First-principles data

r2SCAN+rVV10 run on InGaZnO₄ (amorphous, bare surface), N atom (bonded to 2 C, and to Zn of the surface) of intact adsorbed pyridine, coverage 0.86 per nm² (remark: one small patch, and a learned potential made the glass) finished: shortest N–C bond length = 1.34 Å, longest N-C bond distance = 1.35 Å, r(N_ads–Zn_surf) = 2.02 Å, vertical distance above the highest heavy atom of the adsorbate-free surface = 0.4 Å
r2SCAN+rVV10 run on clean Ru(0001) surface, N atom (in C2H6N; bonded to 2 C, and to 2 Ru of the surface) of reacted Ta(NMe2)5 (split into C8H24N4Ta (on Ru) and C2H6N (on Ru)), coverage 0.99 per nm² (remark: other products may be lower) finished: shortest N–C bond length = 1.46 Å, longest N-C bond distance = 1.47 Å, shortest N–Ru_surf bond distance = 2.13 Å, length of the longest bond from nitrogen to surface ruthenium = 2.20 Å, vertical distance above the highest heavy atom of the adsorbate-free surface = 1.8 Å